Calculated properties

Formula, System, Functional, Remark, Result
α-quartz silica, "Hf–F defect pair (Hf_Si–F_i), total magnetic moment 0 μB for q = +1 and 1 μB for q = 0, metastable configuration at q = +1", DD-r2SCAN, the same atoms are lower as another defect, mass-weighted displacement ΔQ between charge states +1 and 0 6.41 amu^½ Å; largest single-atom relaxation between charge states +1 and 0 0.95 Å
"magnesium and tantalum co-doped HfO2, monoclinic P21/c polymorph, 3.12% and 6.25% of cation sites respectively", "unstressed, disorder represented by a single Hf29Ta2MgO64 quasirandom cell", r2SCAN, not checked against measurements, average high-frequency dielectric constant ε∞ 4.58
reaction Co(iPr-dad)2(g) + 2 SiH4(g) → CoSi2(s) + 2 iPr-dad(g) + 4 H2(g), "iPr-dad: 1,4-diisopropyl-1,4-diazabutadiene", optB88-vdW//rev-vdW-DF2, "this method missed its lab check, putting depositions too far uphill", reaction energy (electronic) -0.73 eV; Gibbs free energy change at 200 °C for gaseous reactants and products each at 1 bar -2.77 eV; Gibbs free energy change at 300 °C for gaseous reactants and products each at 1 bar -3.16 eV; Gibbs free energy change at 400 °C for gaseous reactants and products each at 1 bar -3.55 eV
a shorted capacitor of wurtzite ZnO (0001) between Zr-ended ZrN(111) electrodes, "8 cation planes thick, rock-salt ZrN strained to fit the film, single domain, at the interface that the polarization points away from", r2SCAN+rVV10, not checked against measurements; an interface reacted, N_contacts/A for O(film)–Zr(electrode) 33.3 per nm²; closest O(film)···Zr(electrode) contact 2.09 Å; mean contact distance d(O_film–Zr_electrode) 2.10 Å
clean (0001)-oriented ruthenium surface, "one impact of a neutral 35 eV Ar atom, incidence along the surface normal, impact parameter 0.77 Å with respect to first-layer Ru and 1.30 Å with respect to Ru at 2.0 Å depth, surface temperature 0 K, depth counted downward from the top host atom", r2SCAN molecular dynamics, "one trajectory, not a mean", potential energy gained by the system at time 29.5 fs 12.53 eV; potential energy gained by the system at time 38.6 fs 13.59 eV; potential energy gained by the system at time 56.1 fs 8.97 eV; potential energy gained by the system at time 64 fs 9.57 eV; potential energy gained by the system at time 71.7 fs 11.66 eV; potential energy gained by the system at time 87.1 fs 12.12 eV
added Mo atom in a-Al3O3N, EF = Eg/2 above the VBM, PBEsol on r2SCAN geometries, not checked against measurements; a learned potential made the glass; a higher charge may be more stable, lowest-energy charge state 2 e
the reaction HI* → H* + I* on Ir(111) precovered with 1.9 hfac per nm², "1.61 nm² cell, hfac: hexafluoroacetylacetonate", r2SCAN+rVV10//rev-vdW-DF2, not checked against measurements, reaction energy with each species adsorbed separately -1.81 eV
V_O–N complex near the a-Al2O3/a-InGa3Zn2O8 interface, 0.7 Å into the a-Al2O3 from interface 1, HSE06, one site in one model; shallow levels aren't counted; the passivant doesn't stay bonded at the defect; includes a wider rearrangement of the stack; a more oxidized form may be more stable; a charge that is stable in HSE06 wasn't tried in r2SCAN, "q(EF = E_VBM), a-InGa3Zn2O8 5 e"
c-boron nitride, "Mg incorporated on the B sublattice (MgB), charge +1, spin 1, about C3v symmetry, nucleus: N with 4 B at 1.55 to 1.57 Å, 2.37 Å from the atom with the most spin, mean of 6 alike", PBEsol on HSE06 geometries, probably depends on the cell's size, isotropic hyperfine parameter A_iso of ¹⁴N 1.07 MHz; ¹⁴N anisotropic hyperfine constant b (A∥ = a + 2b) 1.30 MHz; quadrupolar coupling constant CQ for nitrogen-14 0.21 MHz; spin-up minus spin-down electron count in the atom's Voronoi cell 0.046 electrons
the reaction SiHI3* → SiHI2* + I* on Ni-terminated δ-Ni2Si(100) (axes b < a < c) precovered with 15.3 Si per nm², 1.05 nm² cell, rev-vdW-DF2, -, "length of the breaking Si-I bond in the transition state 2.65 Å; ν_imag of the transition state (magnitude, slab frozen) 33 cm-1; net adsorbate charge at the transition state from Bader analysis -0.15 e; ΔE_ZPE‡ for the forward reaction -0.03 eV"
(10-10) LaCl3 surface, "top La atom (originally bonded to 8 Cl) carrying 2 PEt3, in-plane supercell area: 1.96 nm2", r2SCAN+rVV10, a state may be metastable, q_Bader(La) 2.12 e; total ligand charge from Bader analysis 0.18 e; outward shift of the La atom 0.79 Å; minimum bond length of the La atom to the surface 2.91 Å; number of unbroken bonds between the La atom and the surface 7
"h-BN-like ZnO with 25% Be substitution on the cation sublattice, layers constrained to be planar", "lattice-matched in plane to wurtzite (0001), biaxially strained by +1%, one SQS supercell (Zn36Be12O48)", r2SCAN, not checked against measurements, unit-cell parameter a 3.128 Å; lattice parameter c 4.950 Å